Calculated properties

Calculations on the reaction O-H* + RuCpEt(CO)2 → O-RuEt(CO)2* + CpH (RuCpEt(CO)2 = dicarbonyl(cyclopentadienyl)(ethyl)ruthenium) on methylated amorphous SiO2 (a model of SiOCH), with 2.8 Si-CH3 and 1.4 OH per nm² (1.45 nm² cell) with rev-vdW-DF2//r2SCAN+rVV10 (remark: r2SCAN+rVV10 missed its lab check on barriers; one patch of a glass that a learned potential made; the slab may have a lower form) yield an activation barrier (from the adsorbed state) of 1.29 eV and a transition-state energy (relative to the separated reactants) of 0.60 eV.